Simulation summary

Q: What does PET-OMAD-S (machine-learned potential) give for CS2 (Pa-3) (remark: doubtful: it includes the strain energy of another functional's geometry)?
A: The structural energy difference relative to the Cmce form is 1218 meV/atom.